5-atom Sb cluster on TiN(111) capped by 1 ML F occupying the N sites of the following layer, lowest-energy flat-lying configuration
functional: r2SCAN+rVV10
remark: an idealized termination
shortest Sb-Sb distance within the cluster: 2.67 Å
shortest distance to a surface F atom: 3.58 Å
net Bader charge on the cluster: -0.13 e
net Hirshfeld spin moment on the cluster: 0.8 μB
adhesion energy against the free cluster frozen in this shape (positive if bound): 0.85 eV

2-atom Sb cluster supported on H-covered Ru(0001) (one full layer of H, all in fcc hollows), most stable 3D or vertical isomer
functional: r2SCAN+rVV10
shortest Sb-Sb distance within the cluster: 2.63 Å
shortest distance to a surface Ru atom: 2.64 Å
net Bader charge on the cluster: 0.26 e
net Hirshfeld spin moment on the cluster: 1.1 μB
adhesion energy against the free cluster frozen in this shape (positive if bound): 1.50 eV

Rh(111)-supported Sb5 cluster, lowest-energy flat-lying configuration
functional: GGA-PBEsol
shortest Sb-Sb distance within the cluster: 3.18 Å
shortest distance to a surface Rh atom: 2.53 Å
net Bader charge on the cluster: 1.98 e
net Hirshfeld spin moment on the cluster: 0.0 μB
adhesion energy against the free cluster frozen in this shape (positive if bound): 18.65 eV

a 2-atom Sb cluster on bare rutile TiO2(110), lowest heaped or upright form
functional: r2SCAN+rVV10
remark: depends on the slab's thickness
shortest Sb-Sb distance within the cluster: 2.47 Å
shortest distance to a surface Ti atom: 3.19 Å
net Bader charge on the cluster: 0.11 e
net Hirshfeld spin moment on the cluster: 0.0 μB
adhesion energy against the free cluster frozen in this shape (positive if bound): 0.49 eV

Sb_3 on clean ZrN(100), lowest-energy flat-lying configuration
functional: r2SCAN+rVV10
shortest Sb-Sb distance within the cluster: 2.83 Å
shortest distance to a surface Zr atom: 3.06 Å
net Bader charge on the cluster: -1.36 e
net Hirshfeld spin moment on the cluster: 0.0 μB
adhesion energy against the free cluster frozen in this shape (positive if bound): 4.81 eV